[DFT (r2SCAN)] Hg3Ni2Te2Cl6 (P-3m1): calculated direct band gap = 2.30 eV
[hybrid DFT (HSE06)] AlPS4 (P-42c, no. 112): calculated direct band gap = 4.13 eV
[HSE06+D3] SiH3Cl (Cmc2_1, no. 36): calculated direct band gap = 7.15 eV, D_calc = 1.34 g/cm³
[hybrid DFT (HSE06)] LaSnSbO6 (P6322): calculated direct band gap = 5.27 eV
[hybrid DFT (HSE06)] Te7SCl2 (P1, no. 1): calculated direct band gap = 1.72 eV
[hybrid DFT (HSE06)] PdBrCl (P2_1/m, no. 11): calculated direct band gap = 2.45 eV
[hybrid DFT (HSE06)] HfZnN2 (P6_3mc, no. 186): calculated direct band gap = 3.82 eV
[hybrid DFT (HSE06)] WZnRa2O6 (P6_3mc, no. 186): calculated direct band gap = 4.78 eV